Calculated properties

1. La$_{3}$Fe$_{2}$Ge$_{2}$N$_{3}$ in I4/mmm: r²SCAN net magnetization 0.44 Bohr magnetons per atom